Simulation summary

compound & space group & case & theory & computed bandgap [eV] & observed \\
\hline
chalcopyrite copper gallium selenide & - & - & HSE06 hybrid DFT & 1.38 & band gap 1.63 eV (chalcopyrite, 298 K, one of two listed values) \\
BiSb3S3 & R-3m, No. 166 & +1% biaxial strain in the (0001) plane & HSE06+D3(BJ) & 0.00 & - \\
Sn4P5 & C2/m & - & HSE06 hybrid DFT & 0.00 & - \\
stibivanite (Sb2VO5) & C2/c, No. 15 & spins alternating (001) planes & HSEsol & 3.32 & - \\
TiRuAl2 & F-43m & +0.75% biaxial strain in the (111) plane & WC & 0.40 & - \\
Ti2W2Co2NiPt & Cmmm, No. 65 & +1% biaxial strain in the (001) plane, other dimensions held & mBEEF & 0.00 & - \\
Zn4Be3Se3Te4 & R3m, No. 160 & - & HSE06 hybrid DFT & 1.87 & - \\
A15 Cr3Rh & Pm-3n, No. 223 & +4.5% shear strain between [110] and [001] & HSE06 hybrid DFT & 0.00 & unstrained Cr3Rh (A15, Pm-3n): band gap 0 eV (a metal, no gap) \\